Q: What does HSEsol give for the (11-20) surface plane of rhombohedral GdNaSe2 in No. 166 (thickness t = 6.2 Å)?
A: The ionization potential (IP) is 4.80 eV.

Task: estimate the HSE06+D3 result for a sheet of ScBr3 in R-3 (4 layers) (remark: doubtful: the cell may not be fully relaxed).
Answer: ionization potential (IP) 8.08 eV

Task: estimate the LAK result for the (100) surface plane of orthorhombic Cu2SeSiTe2 in No. 36 (thickness t = 12.2 Å).
Answer: ionization potential (IP) 4.57 eV

Q: What does DFT (PBEsol) give for the (110) surface plane of stishovite (silicon dioxide) (thickness t = 8.9 Å)?
A: The ionization potential (IP) is 7.75 eV.
Experimentally, SiO2 (amorphous) has an ionisation energy of 9.4 eV.

Q: What does vdW-DF-C09 give for the (100) surface plane of monoclinic AgMnO2 in No. 12 (thickness t = 10.7 Å) (remark: not the ground state)?
A: The ionization potential (IP) is 4.62 eV.

Q: What does hybrid DFT (HSE06) give for a sheet of ZrTeHI (remark: doubtful)?
A: The ionization potential (IP) is 4.74 eV.

Task: estimate the DFT (PBEsol) result for the (100) surface plane of tetragonal BiLa2N in No. 129 (thickness t = 9.5 Å).
Answer: ionization potential (IP) 2.96 eV

Q: What does DFT (LDA) give for the (001) surface plane of monoclinic Ge2MgO6Sn in No. 15 (thickness t = 5.4 Å)?
A: The ionization potential (IP) is 6.70 eV.

Task: estimate the hybrid DFT (HSE06) result for the (100) surface of RbIO2F2 in Pca21 (12.7 Å film).
Answer: ionization potential (IP) 7.07 eV

Task: estimate the r2SCAN+D4 result for a sheet of monoclinic Bi5SbSe3Te6 in No. 8 (1L) (remark: doubtful).
Answer: ionization potential (IP) 5.64 eV

Q: What does DFT (LDA) give for the Se_At defect in a sheet of astatine (1 in every 32 substituted)?
A: The ionization potential (IP) is 6.07 eV.

Q: What does AM05 give for the (010) surface plane of orthorhombic N2OTaY in No. 26 (thickness t = 6.1 Å)?
A: The ionization potential (IP) is 5.02 eV.

Task: estimate the hybrid DFT (HSE06) result for the (001) surface plane of tetragonal Na4O5U in No. 87 (thickness t = 6.9 Å).
Answer: ionization potential (IP) 4.84 eV

Task: estimate the DFT (LDA) result for the (100) surface plane of triclinic ClIRb in No. 2 (thickness t = 18.3 Å).
Answer: ionization potential (IP) 5.49 eV

Task: estimate the rVV10 result for a sheet of monoclinic Bi2I2SSe in No. 6 (1L) (remark: doubtful).
Answer: ionization potential (IP) 6.22 eV

Task: estimate the DFT (r2SCAN) result for the (001) surface plane of orthorhombic zinc(II) oxide in No. 62 (thickness t = 10.4 Å).
Answer: ionization potential (IP) 5.44 eV
As measured, ZnO (P63mc) has an ionisation energy of 8 eV (approximate).

Q: What does hybrid DFT (HSE06) give for the (11-20) surface plane of rhombohedral CdIn4P4Se in No. 160 (thickness t = 6.3 Å)?
A: The ionization potential (IP) is 5.67 eV.

Q: What does HSE12 give for the (100) surface plane of monoclinic AsGaMg in No. 5 (thickness t = 11.1 Å)?
A: The ionization potential (IP) is 4.63 eV.

Task: estimate the DFT (r2SCAN) result for a neutral S vacancy (3-fold site) in a sheet of Sb2STe2 (40-atom cell) (remark: doubtful: the cells may differ in a second way, such as a distortion that only some of them made, so their differences needn't come from the stated change).
Answer: ionization potential (IP) 5.31 eV

Q: What does HSE12s give for the Se_Te^{0} defect in a sheet of Mo2Se3Te (supercell of 36 atoms) (remark: doubtful)?
A: The ionization potential (IP) is 5.85 eV.

Task: estimate the HLE17 result for the (110) surface plane of orthorhombic Br3CaIn in No. 63 (thickness t = 8.0 Å).
Answer: ionization potential (IP) 7.33 eV

Q: What does DFT (PBEsol) give for the (001) surface plane of monoclinic CsF2Tl in No. 12 (thickness t = 5.4 Å)?
A: The ionization potential (IP) is 5.41 eV.

Q: What does r2SCAN-L give for the (010) surface plane of orthorhombic Ba2CaF6 in No. 71 (thickness t = 11.9 Å)?
A: The ionization potential (IP) is 6.38 eV.

Task: estimate the hybrid DFT (HSE06) result for the (001) surface plane of orthorhombic dilead trioxide in No. 62 (thickness t = 11.7 Å) (remark: doubtful: the cells may differ in a second way, such as a distortion that only some of them made, so their differences needn't come from the stated change).
Answer: ionization potential (IP) 5.64 eV

Task: estimate the DFT (PBEsol) result for the (100) surface plane of tetragonal AgFRaS in No. 129 (thickness t = 8.6 Å).
Answer: ionization potential (IP) 4.08 eV

Q: What does DFT (r2SCAN) give for the (001) surface plane of monoclinic Ca2O5W in No. 5 (thickness t = 10.7 Å)?
A: The ionization potential (IP) is 5.59 eV.

Task: estimate the rVV10 result for a sheet of trigonal chromium thiochloride in No. 156 (1L) (remark: doubtful).
Answer: ionization potential (IP) 6.43 eV

Task: estimate the hybrid DFT (HSE06) result for the (11-20) surface of Cd3Zn2SeTe4 in R3m (8.8 Å film).
Answer: ionization potential (IP) 5.85 eV

Q: What does hybrid DFT (HSE06) give for the (010) surface plane of orthorhombic Ba3Cu2O5 in No. 71 (thickness t = 6.1 Å)?
A: The ionization potential (IP) is 3.87 eV.

Q: What does hybrid DFT (HSE06) give for the (001) surface of YSeO3F in P21/c (3.5 Å film)?
A: The ionization potential (IP) is 8.37 eV.

Task: estimate the DFT (r2SCAN) result for the (11-20) surface of InBiTe2 in R3m (13.1 Å film).
Answer: ionization potential (IP) 4.66 eV

Task: estimate the BEEF-vdW result for the (100) surface plane of orthorhombic Cd4S5Zn in No. 44 (thickness t = 8.1 Å).
Answer: ionization potential (IP) 6.29 eV